- Ba2 In1 O1 Sb1 (P2_1/m): r2SCAN+rVV10 vibrational free energy (50 K) 24 meV/atom, vibrational free energy (100 K) 17 meV/atom, vibrational free energy (200 K) -10 meV/atom, vibrational free energy (298 K) -48 meV/atom, vibrational free energy (600 K) -208 meV/atom, vibrational free energy (1000 K) -480 meV/atom
- Fe2 Mn3 Si3 (P6_3/mcm): r2SCAN meta-GGA vibrational free energy (50 K) 47 meV/atom, vibrational free energy (100 K) 46 meV/atom, vibrational free energy (200 K) 35 meV/atom, vibrational free energy (298 K) 15 meV/atom, vibrational free energy (600 K) -86 meV/atom, vibrational free energy (1000 K) -278 meV/atom
- NaCl-type GdTe: r2SCAN+rVV10 vibrational free energy (50 K) 17 meV/atom, vibrational free energy (100 K) 9 meV/atom, vibrational free energy (200 K) -21 meV/atom, vibrational free energy (298 K) -63 meV/atom, vibrational free energy (600 K) -238 meV/atom, vibrational free energy (1000 K) -529 meV/atom
- Ag1 Cd2 In1 Se4 (I-42m): r2SCAN+rVV10 vibrational free energy (50 K) 21 meV/atom, vibrational free energy (100 K) 13 meV/atom, vibrational free energy (200 K) -15 meV/atom, vibrational free energy (298 K) -55 meV/atom, vibrational free energy (600 K) -221 meV/atom, vibrational free energy (1000 K) -502 meV/atom
- HfSi2O6 (C2/c): r2SCAN meta-GGA vibrational free energy (50 K) 92 meV/atom, vibrational free energy (100 K) 91 meV/atom, vibrational free energy (200 K) 84 meV/atom, vibrational free energy (298 K) 72 meV/atom, vibrational free energy (600 K) 1 meV/atom, vibrational free energy (1000 K) -143 meV/atom
- LaSeF (Pnma): r2SCAN+rVV10 vibrational free energy (50 K) 29 meV/atom, vibrational free energy (100 K) 25 meV/atom, vibrational free energy (200 K) 3 meV/atom, vibrational free energy (298 K) -29 meV/atom, vibrational free energy (600 K) -172 meV/atom, vibrational free energy (1000 K) -420 meV/atom
- eta-carbide W6Co6C: r2SCAN meta-GGA vibrational free energy (50 K) 40 meV/atom, vibrational free energy (100 K) 37 meV/atom, vibrational free energy (200 K) 21 meV/atom, vibrational free energy (298 K) -5 meV/atom, vibrational free energy (600 K) -125 meV/atom, vibrational free energy (1000 K) -344 meV/atom
- EuFeTeO6 (P-31c): r2SCAN+U vibrational free energy (50 K) 67 meV/atom, vibrational free energy (100 K) 65 meV/atom, vibrational free energy (200 K) 56 meV/atom, vibrational free energy (298 K) 40 meV/atom, vibrational free energy (600 K) -46 meV/atom, vibrational free energy (1000 K) -216 meV/atom
- Cd3 O5 Si1 (P4/nmm): r2SCAN meta-GGA vibrational free energy (50 K) 65 meV/atom, vibrational free energy (100 K) 62 meV/atom, vibrational free energy (200 K) 49 meV/atom, vibrational free energy (298 K) 29 meV/atom, vibrational free energy (600 K) -70 meV/atom, vibrational free energy (1000 K) -256 meV/atom
- Co(VO)2(PO4)2 (P21/c): r2SCAN+U vibrational free energy (50 K) 90 meV/atom, vibrational free energy (100 K) 89 meV/atom, vibrational free energy (200 K) 82 meV/atom, vibrational free energy (298 K) 70 meV/atom, vibrational free energy (600 K) -1 meV/atom, vibrational free energy (1000 K) -146 meV/atom
- B1 Ba3 P1 S7 (Pnma): r2SCAN+rVV10 vibrational free energy (50 K) 44 meV/atom, vibrational free energy (100 K) 40 meV/atom, vibrational free energy (200 K) 21 meV/atom, vibrational free energy (298 K) -8 meV/atom, vibrational free energy (600 K) -134 meV/atom, vibrational free energy (1000 K) -360 meV/atom
- Cr2 F5 (C2/c): r2SCAN+U vibrational free energy (50 K) 56 meV/atom, vibrational free energy (100 K) 54 meV/atom, vibrational free energy (200 K) 43 meV/atom, vibrational free energy (298 K) 23 meV/atom, vibrational free energy (600 K) -74 meV/atom, vibrational free energy (1000 K) -261 meV/atom